DFT results

RPBE on r²SCAN geometries gives an excess Mg atom in non-crystalline Ta40W35Si25 (relaxed from the largest voids, site-averaged) (remark: not checked against measurements; a learned potential made the glass; the glass settled further at some sites) a dissolution energy relative to bulk Mg of 2.01 eV. HSE06 on r²SCAN geometries gives an extra rhodium atom in sp² amorphous BN (q = -1, EF = Eg/2 above the VBM, average of the lowest-energy sites of all cells) (remark: not checked against measurements; the glass is a bond-switching model; the glass settled further in some cells) an insertion energy relative to an isolated Rh atom of -3.18 eV. RPBE on r²SCAN geometries gives substitutional Zn on the Al site (ZnAl) in AlNTi2 (P63/mmc, no. 194) (remark: not checked against measurements) a defect formation energy of dissolved Zn, chemical potentials fixed by bulk Zn and bulk Al of 0.50 eV. r²SCAN+rVV10 on rescaled r²SCAN geometries predicts that an I interstitial (I_i) in Al2Pt (Fm-3m, no. 225) (most stable configuration, I on the site of a displaced Pt atom, 8 Al and 1 Pt neighboring I, host Pt left off lattice positions, I from HI with H2 evolution) (remark: not checked against measurements; the lowest interstitial has a host atom off its site, which may take a high barrier to reach; in the undisturbed crystal it would dissolve less, bind to vacancies much more strongly and perhaps move faster) has a solution energy E_sol excluding zero-point energy of 2.11 eV and a solution energy including r2SCAN zero-point energy of 2.12 eV. PBEsol on r²SCAN geometries predicts that substitutional Mo on the Al site (MoAl) in Al3Nb (I4/mmm, no. 139) (most stable of the symmetry-inequivalent sites, chemical-potential limits from the pure elements or the onset of spontaneous vacancies, other compounds neglected) (remark: not checked against measurements) has a solution energy of Mo under Nb-rich conditions, relative to bulk Mo of 1.49 eV and a solution energy of Mo under Al-rich conditions, relative to bulk Mo of 2.05 eV. RPBE on r²SCAN geometries gives a Zn interstitial (Zn_i) in N2TaTi (I41/amd, no. 141) (alloy with ordered site occupancies) (remark: not checked against measurements) a dissolution energy of Zn, referenced to bulk Zn of 8.80 eV. r2SCAN gives an excess Sn atom in non-crystalline Ru70Ta30 (relaxed from the largest voids, site-averaged) (remark: not checked against measurements; a learned potential made the glass) a dissolution energy relative to bulk Sn of 0.33 eV and a dissolution energy at the saddle point of the lowest-barrier hop, relative to bulk Sn of 2.10 eV. r2SCAN gives Ta on Ir's site in IrSi (Pnma) (rich limits set by the pure elements or spontaneous vacancies, ignoring other compounds) (remark: not checked against measurements) a solution energy of Ta under Ir-rich conditions, relative to bulk Ta of 0.83 eV and a solution energy of Ta under Si-rich conditions, relative to bulk Ta of -0.63 eV. r2SCAN predicts that substitutional Fe on the Ni site (FeNi) in NiSi2 (Fm-3m, no. 225) (chemical-potential range limited by precipitation of the pure elements or by vacancies forming spontaneously, without other compounds as competing phases) (remark: not checked against measurements) has a solution energy of Fe under Ni-rich conditions, relative to bulk Fe of -1.16 eV and a solution energy of Fe under Si-rich conditions, relative to bulk Fe of -1.50 eV. PBEsol on rescaled r²SCAN geometries gives one I atom captured by the Al monovacancy in AlN2Ti (I41/amd, no. 141) (I next to 6 N and 1 Ti, one Ti atom moved from its own site to a site of Al, including the vacancy's formation, I taken from HI with release of H2, removed Al referred to the pure element) (remark: not checked against measurements) a solution energy E_sol excluding zero-point energy of 10.51 eV and a solution energy including r2SCAN zero-point energy of 10.53 eV. PBEsol on rescaled r²SCAN geometries predicts that a Cl interstitial (Cl_i) in IrO2 (P42/mnm, no. 136) (preferred site, Cl chemical potential from Cl2(g)) (remark: not checked against measurements) has a solution energy E_sol excluding zero-point energy of 6.02 eV and a solution energy including r2SCAN zero-point energy of 6.07 eV. PBEsol on r²SCAN geometries gives interstitial Os in WSi2 (I4/mmm) (remark: not checked against measurements; may not be converged with the cell's size) a dissolution energy of Os, referenced to bulk Os of 6.45 eV.